PBE gives Al-site Hg (Hg_Al) (site 3 of 5) in monoclinic ScAl₇N₈ (Cm) (7.14% Hg doping) a net μ_spin per cell of 0.999 μB and a max. atomic spin moment ms of 0.181 μB.
rSCAN gives a neutral B vacancy defect (Vac_B) (site 1 of 2) in hexagonal BN (P6̄m2) (calculated in a cell of 48 atoms) a net μ_spin per cell of 3 μB and a max. atomic spin moment ms of 0.603 μB.
PBE+D3(BJ) gives neutral Se on the Bi site (Se_Bi) in rhombohedral Bi₂Te₂Se (R3̄m) (calculated in a cell of 35 atoms) (remark: doubtful: the moment doesn't fit the electron count, so bands are partly filled on this k-mesh) a net μ_spin per cell of 0.748 μB and a max. atomic spin moment ms of 0.129 μB.
PBEsol gives Sn substituting for Al (site 1 of 2) in Ga3AlN4 (P3m1) (16.7% Sn) (remark: doubtful) a net μ_spin per cell of 0.360 μB and a max. atomic spin moment ms of 0.074 μB.